Calculations on PbPuO4 in Pbcm, no. 57 with r²SCAN shifted to the HSE06 gap yield a refractive index at 589 nm (along a) of 2.67, a refractive index at 589 nm (along b) of 2.97 and a refractive index at 589 nm (along c) of 3.37.
Calculations on C15H9Br3N2O2 in P1, no. 1 with r²SCAN+rVV10 shifted to the HSE06 gap yield a refractive index at 589 nm (at 45° from c) of 1.78, a refractive index at 589 nm (at 39° from b) of 1.87 and a refractive index at 589 nm (along a) of 2.04.
With r²SCAN shifted to the HSE06 gap, we obtain for ordered Na0.5Li0.5SbS2 in C2, no. 5 a refractive index at 589 nm (along b) of 3.13, a refractive index at 589 nm (nearly perpendicular to the bc plane) of 3.24 and a refractive index at 589 nm (at 7° from c) of 3.59.
Calculations on Hg3AsSe4I in P63mc with r²SCAN+rVV10 shifted to the HSE06 gap yield a refractive index at 589 nm (across c) of 3.73 and a refractive index at 589 nm (along c) of 2.96.
With r²SCAN shifted to the HSE06 gap, we obtain for Be2(BO3)F in R-3c a refractive index at 589 nm (across c) of 1.51 and a refractive index at 589 nm (along c) of 1.43.
Calculations on Pb4Ti2Ta2O13 in Imm2, no. 44 with r²SCAN shifted to the HSE06 gap yield a refractive index at 589 nm (along a) of 2.61, a refractive index at 589 nm (along b) of 2.50 and a refractive index at 589 nm (along c) of 2.53.
Calculations on K5USe5 in C2/m, no. 12 with r²SCAN+rVV10 shifted to the HSE06 gap yield a refractive index at 589 nm (at 24° from c) of 2.45, a refractive index at 589 nm (at 43° from a) of 2.47 and a refractive index at 589 nm (along b) of 2.94.
With r²SCAN shifted to the HSE06 gap, we obtain for KLiSeF6 in P312, no. 149 a refractive index at 589 nm (across c) of 1.60 and a refractive index at 589 nm (along c) of 1.59.
With r²SCAN shifted to the HSE06 gap, we obtain for Rb3Cm(PO4)2 in P-3m1 a refractive index at 589 nm (across c) of 1.63 and a refractive index at 589 nm (along c) of 1.62.
With r²SCAN shifted to the HSE06 gap, we obtain for Mg2VN3 in C2/c, no. 15 a refractive index at 589 nm (perpendicular to the bc plane) of 2.77, a refractive index at 589 nm (along b) of 2.98 and a refractive index at 589 nm (along c) of 3.84.
With r²SCAN+rVV10 shifted to the HSE06 gap, we obtain for CsGaSe2-mC64 a refractive index at 589 nm (perpendicular to the ab plane) of 2.30, a refractive index at 589 nm (along a) of 2.34 and a refractive index at 589 nm (along b) of 2.34.
With r²SCAN shifted to the HSE06 gap, we obtain for K4(H6TeO6)(P4O12)·2H2O in C2/c, no. 15 a refractive index at 589 nm (at 43° from a) of 1.54, a refractive index at 589 nm (along b) of 1.55 and a refractive index at 589 nm (at 34° from c) of 1.56.